Simulation summary

compound & space group & case & method & remark & result \\
\hline
Li2MgSi (lithium magnesium silicide) & P-43m, #215 & Mg interstitial, in the growth that favours it most & r²SCAN with HSE06 band edges & further charges may be stable & formation energy with Fermi level at valence band top (charge +2) 2.03 eV \\
iron platinum & Pmma, #51 & - & r2SCAN & - & field gradient Vzz (Pt) -6.76 ×10²¹ V/m²; field gradient's asymmetry (Pt) 0.74 \\
yttrium dodecaboride/InGaP2(001) contact & - & - & r²SCAN with HSE06 band edges & this method failed its lab check & electron barrier 0.62 eV; hole barrier 1.12 eV \\
strontium bismuth tantalate & Cmc2_1, #36 & - & r²SCAN+rVV10 and r²SCAN & - & electron polaron mass 2.7 m_e \\
AgZnF3 (silver zinc fluoride) & R-3, #148 & neutral Zn monovacancy, Zn-rich & r2SCAN & ends as Ag on Zn's site beside a vacancy of Ag & formation energy 5.26 eV \\
HfPd5Pt6 intermetallic & P2/m, #10 & - & r2SCAN & - & field gradient Vzz (Hf) -7.63 ×10²¹ V/m²; quadrupole coupling size (Hf) 622 MHz; highest NQR line (Hf) 122 MHz \\
Fr3BiF7 (francium bismuth fluoride) & Cm, #8 & - & r2SCAN & - & hole mass (along a) 3.9 m_e; hole mass (along b) 17 m_e \\
La2Ir3Al intermetallic & R-3m, #166 & iridium-193 Mössbauer spectra & r2SCAN & - & quadrupole splitting (Ir) 5.27 mm/s; field gradient Vzz (Ir) 32.5 ×10²¹ V/m²; field gradient's asymmetry (Ir) 0.56 \\
Mn2Al5 & C2/m & - & r2SCAN & - & Curie Weiss temperature 531 K \\
Sc2CoNi3 intermetallic & R-3m, #166 & - & r2SCAN & - & elastic constant (C44) 43.7 GPa; elastic constant (C14) 15.2 GPa \\
Ca0.8Hf0.2O1.2–SiGe3 interface & - & - & r2SCAN & a learned potential made the glass; this method failed its lab check & insulator density 4.289 g/cm³; insulator's optical permittivity 3.365 \\
α-NaFeO2-type SrHfN2 & R-3m & interstitial N, in the growth that favours it most & r²SCAN with HSE06 band edges & further charges may be stable & formation energy with Fermi level at valence band top (charge +2) 2.49 eV \\
RbAuTe4 (rubidium gold telluride) & C2/c, #15 & - & r²SCAN+rVV10 & - & quadrupole coupling size (Au) 372 MHz; highest NQR line (Au) 187 MHz \\
HZO & P2_1, #4 & substitutional Al impurity at the Hf site, in the growth that favours it most & r²SCAN with HSE06 band edges & further charges may be stable & formation energy with Fermi level in mid gap 0.90 eV \\
Hg0.0625Mg0.9375S0.1875Te0.8125/Hg0.5Zn0.5Te on Hg0.5Zn0.5Te(001) & - & - & HSE06 with spin–orbit coupling & the hole barrier from the first layer into the second missed its lab check & hole barrier from the first layer into the second -0.848 eV \\
C20H20Cl2MnN4O2 & P-1 & - & r²SCAN with spin–orbit coupling & - & magnetic anisotropy constant 0.0031 MJ/m³; magnetic anisotropy energy 0.0092 meV per magnetic atom \\